GGA-PBEsol gives Be5Pd (space group F-43m, #216) a maximum-to-minimum directional resistivity ratio of 1.00, an electron-phonon resistivity at room temperature along the direction of highest conductivity of 26.72 μΩ·cm, a resistivity of a square wire of width 8 nm at room temperature of 65.8 μΩ·cm, a τ_Drude(300 K) of 20.6 fs, a Drude plasma frequency ω_p from PBEsol of 2.98 eV and a phonon-limited electrical resistivity at 77 K from the Ziman formula of 1.81 μΩ·cm.
GGA-PBEsol predicts that ThRu2Si2 (space group I4/mmm) has a maximum-to-minimum directional resistivity ratio of 2.74, an electron-phonon resistivity at room temperature along the direction of highest conductivity of 10.82 μΩ·cm, a resistivity of a square wire of width 8 nm at room temperature of 19.5 μΩ·cm, a τ_Drude(300 K) of 13.3 fs, a Drude plasma frequency ω_p from PBEsol of 4.43 eV and a phonon-limited electrical resistivity at 77 K from the Ziman formula of 2.92 μΩ·cm.
GGA-PBEsol gives A15 AuZr3 a maximum-to-minimum directional resistivity ratio of 1.00, an electron-phonon resistivity at room temperature along the direction of highest conductivity of 47.08 μΩ·cm, a resistivity of a square wire of width 8 nm at room temperature of 57.7 μΩ·cm, a τ_Drude(300 K) of 6.7 fs, a Drude plasma frequency ω_p from PBEsol of 3.94 eV and a phonon-limited electrical resistivity at 77 K from the Ziman formula of 8.11 μΩ·cm.
GGA-PBEsol predicts that Co2LuB2 (space group I4/mmm, #139) has a maximum-to-minimum directional resistivity ratio of 1.45, an electron-phonon resistivity at room temperature along the direction of highest conductivity of 9.77 μΩ·cm and a resistivity of a square wire of width 8 nm at room temperature of 19.5 μΩ·cm.
GGA-PBEsol gives GaPa2Sb3 (space group P-4m2, #115) a maximum-to-minimum directional resistivity ratio of 1.20, an electron-phonon resistivity at room temperature along the direction of highest conductivity of 36.95 μΩ·cm, a resistivity of a square wire of width 8 nm at room temperature of 69.3 μΩ·cm, a τ_Drude(300 K) of 40.0 fs, a Drude plasma frequency ω_p from PBEsol of 1.77 eV and a phonon-limited electrical resistivity at 77 K from the Ziman formula of 7.42 μΩ·cm.
GGA-PBEsol gives CdZr3N (space group Pm-3m, #221) a maximum-to-minimum directional resistivity ratio of 1.00, an electron-phonon resistivity at room temperature along the direction of highest conductivity of 44.98 μΩ·cm, a resistivity of a square wire of width 8 nm at room temperature of 61.8 μΩ·cm, a τ_Drude(300 K) of 9.8 fs, a Drude plasma frequency ω_p from PBEsol of 3.33 eV and a phonon-limited electrical resistivity at 77 K from the Ziman formula of 7.18 μΩ·cm.
GGA-PBEsol gives HgBa (space group Pm-3m, #221) a maximum-to-minimum directional resistivity ratio of 1.00, an electron-phonon resistivity at room temperature along the direction of highest conductivity of 20.83 μΩ·cm and a resistivity of a square wire of width 8 nm at room temperature of 31.6 μΩ·cm.
GGA-PBEsol gives PtLaP (space group P63/mmc, #194) a maximum-to-minimum directional resistivity ratio of 2.94, an electron-phonon resistivity at room temperature along the direction of highest conductivity of 38.32 μΩ·cm and a resistivity of a square wire of width 8 nm at room temperature of 61.2 μΩ·cm.